{"formula": "Si2GeC", "sg": "P-4m2, tetragonal", "xc": "r2SCAN", "remark": "doubtful: it includes the strain energy of another functional's geometry", "enthalpy of mixing ΔH_mix from the F-43m end members SiC and SiGe [meV per atom]": 454.7}
{"formula": "Si4Ge3C", "sg": "P-43m, cubic", "xc": "r2SCAN", "remark": "doubtful: it includes the strain energy of another functional's geometry", "enthalpy of mixing ΔH_mix from the F-43m end members SiC and SiGe [meV per atom]": 285.5}